{"compound": "CoBi", "space_group": "P63/mmc", "system": "neutral Bi vacancy, 32-atom cell", "method": "PBEsol", "density of states N(E) averaged over approximately E_F ± 0.4 eV [states/eV per atom]": 1.132}
{"compound": "YPtCu4", "space_group": "F-43m, No. 216", "method": "LDA", "density of states N(E) averaged over approximately E_F ± 0.4 eV [states/eV per atom]": 0.480}
{"compound": "D019 Sc3In", "system": "lead at the indium position, doped with 25% lead", "method": "PBEsol", "remark": "doubtful", "density of states N(E) averaged over approximately E_F ± 0.4 eV [states/eV per atom]": 1.437}
{"compound": "FeNiP", "space_group": "P-62m", "system": "As substituting for P (next to 3 Fe and 6 Ni), 16.7% As", "method": "revTPSS", "density of states N(E) averaged over approximately E_F ± 0.4 eV [states/eV per atom]": 0.600, "spin polarization near the Fermi level [%]": -44.02, "M_tot per cell [μ_B]": 7.958, "maximum local spin moment [μ_B]": 1.457}
{"compound": "MoSi4C5", "space_group": "R3m", "method": "r2SCAN", "remark": "doubtful: the average over energy may be far from the value at the Fermi level itself, and can even change the other way", "density of states N(E) averaged over approximately E_F ± 0.4 eV [states/eV per atom]": 0.174}
{"compound": "TaNbC", "space_group": "P3m1, No. 156", "system": "boron at the carbon position, substitution level 1/9", "method": "SCAN", "density of states N(E) averaged over approximately E_F ± 0.4 eV [states/eV per atom]": 0.341}
{"compound": "NbWMo2S8", "space_group": "Pm, No. 6", "method": "PBE+D3(BJ)", "remark": "doubtful", "density of states N(E) averaged over approximately E_F ± 0.4 eV [states/eV per atom]": 0.235}
{"compound": "Ti3Mo3Al2C4", "space_group": "P3m1", "method": "r2SCAN", "density of states N(E) averaged over approximately E_F ± 0.4 eV [states/eV per atom]": 0.398}
{"compound": "HfPtSi2", "space_group": "Pmc2_1, No. 26", "method": "r2SCAN", "density of states N(E) averaged over approximately E_F ± 0.4 eV [states/eV per atom]": 0.434}
{"compound": "delta-tungsten mononitride", "system": "antimony at the tungsten position, doped with 12.5% antimony", "method": "r2SCAN", "density of states N(E) averaged over approximately E_F ± 0.4 eV [states/eV per atom]": 0.188}
{"compound": "TiTaN2", "space_group": "P-3m1", "system": "neutral N vacancy, 36-atom cell", "method": "r²SCAN+SOC", "density of states N(E) averaged over approximately E_F ± 0.4 eV [states/eV per atom]": 0.547}
{"compound": "hexagonal Pd2Ge", "space_group": "P-62m, No. 189", "method": "LDA (VWN)", "density of states N(E) averaged over approximately E_F ± 0.4 eV [states/eV per atom]": 0.239}
{"compound": "HfTi3S8", "space_group": "P-3m1, No. 164", "method": "PBE+D3(BJ)", "density of states N(E) averaged over approximately E_F ± 0.4 eV [states/eV per atom]": 0.175, "highest Γ-point phonon frequency of the simulation cell [1/cm]": 367.3, "mixing energy relative to HfS2 and TiS2 in the P-3m1 structure [meV/atom]": 16.45}
{"compound": "LiPd6Cd", "space_group": "P4/mmm", "method": "r2SCAN", "density of states N(E) averaged over approximately E_F ± 0.4 eV [states/eV per atom]": 0.791}
{"compound": "TaW2MoSi8", "space_group": "P2/m, No. 10", "system": "neutral boron at an interstitial site, 24-atom simulation cell", "method": "PBE", "density of states N(E) averaged over approximately E_F ± 0.4 eV [states/eV per atom]": 0.198}
{"compound": "C40 vanadium disilicide", "space_group": "P6_222, No. 180", "system": "germanium at the silicon position, doped with 5.56% germanium", "method": "TPSS", "density of states N(E) averaged over approximately E_F ± 0.4 eV [states/eV per atom]": 0.461}